Simulation summary

* Mg2MnGaN4 (space group Pmn21, no. 31), (110) facet, 8.5 Å slab: HSE EA 2.84 eV
* MnIr2Al4, (0001)-oriented film, slab thickness of about 13 Å, indexed in the ordered cell, Al atoms nearest the surface replaced with Ga: HSE03 calculated band-gap energy 0.00 eV
* HgZnS2 (space group Pna21): HSE calculated band-gap energy 1.71 eV
* NaSr2O6I (space group Fm-3m, no. 225): GGA-PBEsol bulk modulus 91 GPa
* CoCu3Sn6 (space group P21/c): HSE (remark: doubtful: it includes the strain energy of another functional's geometry) E_form 0.12 eV/atom
* HfTa2VC3 (space group R3m): r²SCAN mean density of states in a window of roughly ±0.4 eV centred on E_F 0.549 states/eV per atom
* Ba8Au5Ag (space group I-4, no. 82), neutral silver on the gold site (site 1 of 2), 28-atom supercell, elemental reference states: r2SCAN+SOC (remark: doubtful: it includes the strain energy of another functional's geometry) E_f 1.17 eV
* TiCoCuAl (space group F-43m, no. 216), copper-site zinc, 1 out of 8: LDA mean density of states in a window of roughly ±0.4 eV centred on E_F 0.739 states/eV per atom
* ordered GeS0.25Se0.25Te0.5 (space group R3m, no. 160), neutral germanium on the sulfur site, simulation box of 32 atoms: HSE calculated ε(lowest unoccupied) − ε(highest occupied) 0.000 eV
* AuAg (space group Pmma, no. 51), (001) facet, 5.0 Å slab: r²SCAN specific surface energy 0.81 J/m^2
* Zr3Pt5 (space group P4/mmm, no. 123), zirconium-site titanium (14-fold site), 1 out of 12: r²SCAN mean density of states in a window of roughly ±0.4 eV centred on E_F 0.446 states/eV per atom
* TaCrGe (space group P-62m), (10-10) surface, 5.8 Å film: HSE total magnetic moment per atom 0.55 μB per atom
* B1 aluminum nitride, aluminum-site erbium, 12.5% Er-doped: GGA-PBEsol unit cell dimension a 4.170 angstrom, mean distance between the dopant and its 6 nearest neighbours 2.197 angstrom, lattice volume change on a per-atom basis 9.556 %
* Hf3ZrN4 (space group R3m), neutral Zr vacancy, 32-atom cell, from the pure elements: r²SCAN E_f 3.34 eV
* ordered Mg0.875Hg0.125S0.25Te0.75 (space group Pm, no. 6): r²SCAN volume 30.9 Å³/atom
* Sc3Rh2PdGa3 (space group P-62m, no. 189): PET-OMat-S (machine-learned potential) E_form -0.85 eV/atom